Simulation summary

Calculations on MgCdAlGa3S8 (R3m) with DFT-LDA yield a hole mass (harmonic mean over directions) of 0.782 m_e. With GLLB-SC, we obtain for In4AlP5 (Imm2) a hole mass (harmonic mean over directions) of 0.232 m_e. Calculations on LaTaO4 (P-4m2) with r²SCAN yield a hole mass (harmonic mean over directions) of 3.621 m_e. With r²SCAN, we obtain for O$_{12}$Sr$_{4}$Ti$_{3}$Zr (Pmmm, #47) (under 6 GPa) a hole mass (harmonic mean over directions) of 1.208 m_e.